Crystal, Symmetry, Case, Method, Remark, Result
(101)-oriented α-cristobalite SiO2 with surface concentrations of 2.4 × 10¹⁴ OSi(CH3)3/cm² and 2.4 × 10¹⁴ OH/cm², -, "C atom (in a molecule with no bond to the surface; bonded to N and 3 C; one of 2 alike) of intact adsorbed Mo(NtBu)2(NMe2)2, surface coverage 0.61 nm⁻²", r2SCAN ΔSCF on r2SCAN+rVV10 geometries, "its lab check passed, but had no case like this; one of several forms of this termination", "C 1s BE (vs. E_vac of the adsorbate-free surface, one-point calibration to experiment) 290.30 eV"
Al(CH3)ClI adsorbed on Al/Cu-terminated θ-CuAl2(101), -, -, rev-vdW-DF2, -, "d_min(Al–Cu), adsorbate Al to surface Cu 2.37 Å; shortest Al_ads–Al_surf distance 3.11 Å; d_min(Cl–Al), adsorbate Cl to surface Al 2.33 Å; d_min(I–Al), adsorbate I to surface Al 2.96 Å; r(Al–C) within the adsorbate 1.96 Å; r(C–H) within the adsorbate 1.10 Å"
Al3Ni2, P-3m1, "Cu diffusing by the vacancy mechanism, substitutional on the Al site, paired with an Al vacancy, chemical potentials limited by the elemental phases or spontaneous vacancy formation, competing compounds neglected", PBEsol on r2SCAN geometries, the same calculation in r2SCAN missed its lab check; diffusion in real samples may be far faster, "activation energy of diffusion with equilibrium vacancies, Ni-rich 3.13 eV; activation energy of diffusion with equilibrium vacancies, Al-rich 4.16 eV"
interstitial O in non-crystalline In-Ga oxide of metal ratio In:Ga = 3:1, -, "site hosting a peroxo group at defect charge 0, one O having Ga and In neighbors at 2.04 and 2.14 Å respectively, its partner three In at 2.16, 2.32 and 2.40 Å", HISS, "a learned potential made the glass; not checked against measurements, and a related check on crystals missed; a single hole may be bound too weakly; one site in one model; includes a lasting rearrangement of the glass", effective electron–electron correlation energy U -1.26 eV
non-polar orthorhombic (Pbcn) HfO2 with Mg on 3.12% of the cation sites and W on 3.12% of the cation sites, -, "stress-free, one quasi-random Hf30MgWO64 cell", HSE06 on r2SCAN+rVV10 geometries, not checked against measurements, "ΔE_HOMO relative to the polar Pca2_1 phase, aligned at the anions -0.33 eV; conduction-band offset relative to the polar Pca21 phase (anion-aligned) 0.27 eV"
the gas-phase protolysis RuHCl(CO)3 + H2 → RuH2(CO)3 + HCl, -, -, ωB97M-V//ωB97X-D3(BJ), this method missed its lab check on transition metals' reaction enthalpies, "H(products) − H(reactants) at 298 K 78.9 kJ/mol; ΔrG(100 °C, 1 bar) 69.2 kJ/mol; ΔrG(200 °C, 1 bar) 66.4 kJ/mol; ΔrG(300 °C, 1 bar) 63.9 kJ/mol; ΔrG(400 °C, 1 bar) 61.4 kJ/mol"
amorphous HfO2 with 6.7 F per nm², -, "C atom (bonded to H, 2 C and Hf; one of 5 alike) of intact adsorbed HfCp(NMe2)3, coverage 0.84 per nm²", r2SCAN ΔSCF on r2SCAN+rVV10 geometries, "its lab check passed, but had no case like this; one small patch, and a learned potential made the glass; the surface is metastable, as it has a lower form", "C 1s BE (vs. E_vac of the adsorbate-free surface, one-point calibration to experiment) 290.73 eV"
alpha-alumina, -, "Ca_{Al}–H_{i}, spin-1 center in the +2 charge state, symmetry close to C1", DD-PBE0 on HSE06 geometries, -, integrated spin density summed over all Al sites -0.04 electrons; integrated spin density summed over all Ca sites 0.03 electrons; integrated spin density summed over all H sites 0.00 electrons; integrated spin density summed over all O sites 2.01 electrons
ZnO in the NaCl (B1) structure containing 4.17% sodium and 4.17% indium on the metal sites, -, "zero stress, one Zn44Na2In2O48 special quasirandom structure (SQS)", r2SCAN+rVV10, -, average Bader charge per Zn atom 1.33 e; average Bader charge per In atom 1.92 e; average Bader charge per Na atom 0.85 e; average Bader charge per O atom -1.34 e
bond-breaking step O3* → O2* + oxygen adatom on iridium (111) with a preadsorbed PF3 density of 2.9 nm⁻², -, 1.03 nm² surface supercell, harmonic transition-state theory on optB88-vdW//rev-vdW-DF2, "the same calculation in rev-vdW-DF2 missed its lab check on clean surfaces' barriers; a stray imaginary mode, so a lower structure may lie near; an adsorbed state may be short-lived; it may split as it lands; no saddle, as the path falls straight to the products", log10 of the forward rate constant in s⁻¹ at 200 °C 12.3; log10 of the forward rate constant in s⁻¹ at 300 °C 12.3; log10 of the forward rate constant in s⁻¹ at 400 °C 12.3
amorphous Ga-Zn-O with Ga:Zn = 1:1, -, "Ga atom (with a share of the trapped electrons; neighbours O at 1.86, 1.97 and 2.11 Å; nearest metal Zn at 2.59 Å; 1.55 Å from the defect) at an O vacancy (charge 0; the missing O was bonded to 2 Ga and 1 Zn; nearest metals Ga at 1.6 Å, Zn at 1.7 Å, Ga at 2.8 Å, Zn at 3.0 Å and Ga at 3.2 Å)", HSE06 on r2SCAN geometries, such values missed their lab check; a learned potential made the glass, gallium-71 quadrupolar coupling C_Q -31.7 MHz; asymmetry parameter η of the electric field gradient tensor 0.65
reaction of adsorbed RhCl(CO)2 with adsorbed BH2 to form adsorbed Rh(CO)2 and BH2Cl on Rh(100), -, -, harmonic transition-state theory on RPBE//rev-vdW-DF2, "only an estimate, as no saddle converged; further bonds break past the saddle", "log10(kf/s⁻¹) at 200 °C, per site at unit coverages 1.3; log10(kf/s⁻¹) at 300 °C, per site at unit coverages 3.4; log10(kf/s⁻¹) at 400 °C, per site at unit coverages 4.8; log10 of the reverse rate constant in s⁻¹ at 300 °C, per site at unit coverages 10.0"
niobium carbide, Fm-3m, "Bi_{Nb}, element-rich limits at μi = μi(pure element) or where a vacancy formation energy reaches zero, other compounds neglected", optB86b-vdW on r2SCAN geometries, not checked against measurements, "defect formation energy of dissolved Bi, Nb-rich chemical potentials, bulk Bi reference 6.20 eV; defect formation energy of dissolved Bi, C-rich chemical potentials, bulk Bi reference 6.08 eV"
1L-NbOI2 (NbOI2-type), -, "at +4% strain along the halogen-bridged axis with the other axis held, in a form with no polar shift, on the polar form's lattice", HSE06 on r2SCAN+rVV10 geometries, not checked against measurements, total energy minus that of the polar form 52.11 meV per 8-atom cell
protolytic ligand substitution of Al(CH3)2Cl(g) with (CH3)2NNH2(g) that produces Al(CH3N(CH3)NH)(CH3)Cl(g) and releases CH4(g), -, -, ωB97M-V//ωB97X-D3(BJ), -, "H(products) − H(reactants) at 298 K -110.8 kJ/mol; ΔrG(100 °C, 1 bar) -93.1 kJ/mol; ΔrG(200 °C, 1 bar) -88.6 kJ/mol; ΔrG(300 °C, 1 bar) -84.1 kJ/mol; ΔrG(400 °C, 1 bar) -79.7 kJ/mol"
SrO, Fm-3m, "(211) surface, 15.8 Å slab, relaxed in the 1×1 cell, cut between atomic planes 1.05 Å apart, with Sr and O outermost on both sides, for the O atom 1.37 Å below the outermost atom", r2SCAN meta-GGA, may depend on the slab's thickness, outward relaxation relative to the bulk-terminated position 0.15 Å; lateral atomic relaxation from the bulk-truncated position 0.26 Å; Bader charge -1.49 e; shortest O-Sr interatomic distance 2.346 Å